Q: What does RPBE give for H at the Σ11 (332)[1-10] symmetric tilt grain boundary in fcc Cu (0.83 solute atoms per nm²) (remark: the same calculation in r2SCAN missed its lab check)?
A: The E$_{seg}$ at the most stable site (reference: most stable site in bulk Cu, negative = bound) is -0.13 eV.